Calculated properties

r²SCAN+rVV10 gives P6/mmm NbB2(10-11) on R-3 ZnGeO3(0001) (remark: this method failed a lab check: work of separation) a work of separation of 1.14 J m-2.
r²SCAN+rVV10 gives I41/amd Mo2N(001) on Fm-3m PbS(100) (remark: this method failed a lab check: work of separation) a work of separation of 1.61 J m-2.
r²SCAN+rVV10 predicts that Ta₂B(101) (CuAl2 structure) with a Sc(0001) overlayer has a work of separation of 3.89 J m-2, a work of adhesion W_ad (at most 2γ_metal) of 3.00 J m-2, an equilibrium contact angle of 0 degrees and an equilibrium interface separation d_eq of 1.89 angstrom.
r²SCAN+rVV10 gives a tetragonal Nb₅Se₄(100)/orthorhombic Ca₃GeO(121) junction (remark: this method failed a lab check: work of separation) a work of separation of 0.54 J m-2.
r²SCAN+rVV10 gives an orthorhombic Si₂CN₄(100)/hexagonal CdS(112̄0) junction a work of separation of 0.72 J m-2, a minimum atom–atom distance between film and substrate of 2.18 angstrom and an interfacial dipole of 0.61 eV.
r²SCAN+rVV10 gives Fddd RuGa2(001) on Fm-3m GeTe(111) a work of separation of 1.40 J m-2, a minimum atom–atom distance between film and substrate of 2.33 angstrom and an interfacial dipole of 0.11 eV.
r²SCAN+rVV10 gives a chalcopyrite MgGeP₂(101)/cubic AlAs(110) junction a work of separation of 0.90 J m-2, a minimum atom–atom distance between film and substrate of 2.36 angstrom and an interfacial dipole of -0.57 eV.
r²SCAN+rVV10 predicts that P2/c YTaO4(010) on P42/mnm MgF2(100) has a work of separation of 1.43 J m-2, a minimum atom–atom distance between film and substrate of 2.08 angstrom and an interfacial dipole of -0.73 eV.
r²SCAN+rVV10 predicts that a tetragonal Ca₂ZnN₂(110)/monoclinic BiVO₄(110) junction has a work of separation of 1.40 J m-2, a minimum atom–atom distance between film and substrate of 2.19 angstrom and an interfacial dipole of -0.43 eV.
r²SCAN+rVV10 gives a hexagonal Si₃N₄(0001)/hexagonal PbI₂(0001) [4H polytype] junction a work of separation of 0.52 J m-2, a minimum atom–atom distance between film and substrate of 2.83 angstrom and an interfacial dipole of 1.66 eV.
r²SCAN+rVV10 predicts that a cubic La₂Hf₂O₇(110)/double perovskite Ca₃WO₆(010) junction has a work of separation of 1.04 J m-2, a minimum atom–atom distance between film and substrate of 2.01 angstrom and an interfacial dipole of -0.30 eV.
r²SCAN+rVV10 predicts that a hexagonal Zn(0001)/trigonal AlPO₄(0001) junction (remark: this method failed a lab check: work of separation) has a work of separation of 0.65 J m-2.
r²SCAN+rVV10 predicts that a cubic Si(110)/tetragonal MgF₂(110) junction has a work of separation of 0.75 J m-2, a minimum atom–atom distance between film and substrate of 1.81 angstrom and an interfacial dipole of 0.50 eV.
r²SCAN+rVV10 predicts that a cubic BAs(110)/cubic MgS(100) junction has a work of separation of 0.28 J m-2, a minimum atom–atom distance between film and substrate of 2.02 angstrom and an interfacial dipole of 0.83 eV.
r²SCAN+rVV10 predicts that Cu(001) on La2SiO5(100) (X1 oxyorthosilicate structure) (remark: this method failed a lab check: a work of adhesion's change between two substrates) has a work of separation of 1.13 J m-2, a work of adhesion W_ad (at most 2γ_metal) of 1.13 J m-2 and an equilibrium contact angle of 116 degrees.
r²SCAN+rVV10 predicts that a hexagonal BN(0001)/hexagonal Na₃P(0001) junction has a work of separation of 0.25 J m-2, a minimum atom–atom distance between film and substrate of 2.76 angstrom and an interfacial dipole of -0.26 eV.